crystal; symmetry; case; method; remark; result
CaGe2O5; Pbam; Zn substituting for Ge (6-fold site), 1 in 8; HSE06; -; substitution energy 5.05 eV
Ba₆Ni₅O₁₅; R32; -; r²SCAN+rVV10; doubtful: it includes the strain energy of another functional's geometry; formation energy per atom -2.10 eV/atom
(110)-oriented CaLaS₂ surface; P4/mmm; 14.3 Å film; optB88-vdW; -; N(E) within ~0.2 eV of EF 0.335 states/eV per atom
Ga₂Ni₅Si; I4/mmm; neutral Si-on-Ni antisite (Si_Ni) (next to 8 Ni and 4 Si), 32-atom cell; r²SCAN+rVV10; doubtful: the average over energy may be far from the value at the Fermi level itself, and can even change the other way; N(E) within ~0.4 eV of EF 0.507 states/eV per atom
NbSe₄Sn; C2/m; ultrathin sheet, 1 layer; rev-vdW-DF2; doubtful; WF 5.57 eV
AlCoPtTi; R3m; Nb-on-Ti substitution (Nb_Ti), 1 in 8; SOGGA11; doubtful; substitution energy 1.15 eV
(112̄0)-oriented CN₃Ti₂V₂ surface; R3̄m; 7.4 Å film; HSE06; -; calculated band gap 0.00 eV
ordered GaP₀.₃₇₅As₀.₂₅Sb₀.₃₇₅; P3m1; Sn-on-Ga substitution (Sn_Ga) (next to 1 P and 3 Sb), 1 in 24; r²SCAN; -; "lattice constant a 4.084 angstrom; c 26.93 angstrom; average bond length at the dopant site (4 nearest neighbors) 2.687 angstrom; volumetric strain based on volume per atom 1.359 %"